DFT results

compound	symmetry	system	method	remark	lattice thermal conductivity at 300 K for a defect concentration of 1 × 10²¹ cm⁻³ [W m-1 K-1]
C (carbon)	Fd-3m, cubic	substitutional Sb, charge +1, no free-carrier scattering	PBEsol (partly with r2SCAN force constants) + T-matrix and Boltzmann transport	the same calculation in r2SCAN missed its lab check on dopants that give free carriers; rough, as it's largely extrapolated to long waves; from a small supercell, whose images affect the defect strongly	112